DFT results

Task: estimate the hybrid DFT (HSE06) result for the (100) surface of In2GaAlTe4 [I-42m] (8.3 Å film).
Answer: E_surf 0.12 J/m^2

Q: What does DFT (r2SCAN) give for TiVInC [P63mc, hexagonal]?
A: The mean atomic volume is 14.1 Å³/atom.

Task: estimate the hybrid DFT (HSE06) result for RbMgBi [P4/nmm].
Answer: mean atomic volume 36.1 Å³/atom

Task: estimate the hybrid DFT (HSE06) result for a Hf_Sc⁰ center (next to 12 Al and 4 Sc) in Sc3HfAl8 [Cm, monoclinic] (36-atom cell, from the pure elements) (remark: doubtful: it includes the strain energy of another functional's geometry).
Answer: formation energy 0.12 eV

Q: What does DFT (r2SCAN) give for Ta2WMn [Pmma]?
A: The mean atomic volume is 15.6 Å³/atom.

Task: estimate the r2SCAN+D3(BJ) result for a Ga_Sn center in ZrSnSe4 [P21/m, monoclinic] (1 in 6).
Answer: a-axis lattice constant 9.011 Å, cell parameter along the b axis 3.762 Å, c-axis length 9.136 Å, mean dopant-site bond length (CN = 6) 2.658 Å and relative change in volume per atom -1.530 %

Task: estimate the DFT (r2SCAN) result for a neutral As vacancy (4-fold site) in Ca3Cu2Mn2As4 [P-3m1] (33-atom cell).
Answer: avg. 1NN radial relaxation around the defect (+ outward, − inward) -0.150 Å and maximum atomic displacement in the host lattice 0.273 Å

Q: What does DFT (r2SCAN) give for an As_Si center in Ti5Ge2Si [Fmmm, orthorhombic] (1 in 4)?
A: The N(E) within ~0.4 eV of EF is 0.993 states/eV per atom.